formula, case, functional, remark, E(TS) − E(adsorbed reactants) [eV], transition-state energy relative to the separated reactants [eV], "E_a,rev [eV]"
amorphous SiO2 surface with 1.4 free OH/nm², "etch step (*O)3Si(OH) + H2O(g) → (*O)2Si(OH)2 + *OH (H2O breaking the Si-O back bond, with a neighbouring group of the surface as the proton's relay), at the Si atom initially coordinated to four O atoms at 1.62, 1.64, 1.64 and 1.66 Å, breaking the 1.64 Å bond, 1.45 nm² supercell", r²SCAN+rVV10, "this method missed its lab check on barriers; a higher saddle may lie on the way; one patch of a glass that a learned potential made; one site of one small amorphous model; other bonds change too; the barrier may be largely the molecule's release from another site; the surface is metastable, as it has a lower form", 2.09, 0.99, 2.05